Computed values

## wurtzite Zn0.67Mg0.33O(0001) sandwiched between short-circuited B-terminated ZrB2(0001) electrodes, 8 cation planes thick, ordered alloy with zigzag chains of the rarer cation, AlB2-type ZrB2 strained to fit the film, abrupt single-domain model, at the interface that the polarization points away from
r2SCAN+rVV10 results
remark: not checked against measurements
interfacial O–B contact density (O in the film, B in the electrode): 11.0 per nm²
shortest O(film)–B(electrode) distance: 1.55 Å
mean separation of film O and electrode B atoms in contact across the interface: 1.56 Å